The (F_{O}–Ti_{Hf}) defect complex in ferroelectric orthorhombic HfO2 (charge -1, spin 1, on the O site with 3 Hf at a mean 2.10 Å, about C1 symmetry, nucleus: Hf with 7 O at 2.06 to 2.22 Å, 3.37 Å from the atom with the most spin) was studied in hybrid DFT (HSE06) (remark: hardly checked against measurements for such a metal; the electron may be partly the host's own; the isotropic part lacks core polarization), where its isotropic hyperfine coupling constant of ¹⁷⁷Hf equals 4.19 MHz and its ¹⁷⁷Hf anisotropic hyperfine parameter b (A∥ = a + 2b) equals -0.14 MHz.
Within hybrid DFT (HSE06), the point defect Ni_{Hf} in tetragonal HfSiO4 (space group I4_1/amd, No. 141) (charge -2, spin 1, about C2v symmetry, nucleus: Hf with 8 O at 2.06 to 2.31 Å, 3.43 Å from the atom with the most spin, mean of 2 alike) (remark: hardly checked against measurements for such a metal; the isotropic part lacks core polarization) is found to have an isotropic hyperfine coupling constant of ¹⁷⁷Hf of -1.11 MHz and a ¹⁷⁷Hf anisotropic hyperfine parameter b (A∥ = a + 2b) of 0.09 MHz.
The (W_{Hf}–O_{i}) defect complex in HfZrO4 (space group Pc, No. 7) (polar orthorhombic phase, Hf and Zr in alternate (001) planes, charge -1, spin 1/2, about C1 symmetry, nucleus: Hf with 7 O at 2.02 to 2.35 Å, 3.66 Å from the atom with the most spin) was studied in hybrid DFT (HSE06) (remark: hardly checked against measurements for such a metal; the isotropic part lacks core polarization), where its isotropic hyperfine coupling constant of ¹⁷⁷Hf equals 8.54 MHz and its ¹⁷⁷Hf anisotropic hyperfine parameter b (A∥ = a + 2b) equals 0.51 MHz.